Simulation summary

With r²SCAN+rVV10 on rescaled r²SCAN geometries, we obtain for sulfur hopping between interstitial positions in aluminum (Fm-3m) (remark: not checked against measurements; the barrier differs much at the rougher settings that chose the path) a migration barrier for 3D diffusion without ZPE correction of 0.43 eV and an E_m for 3D diffusion (incl. r2SCAN ZPE) of 0.40 eV.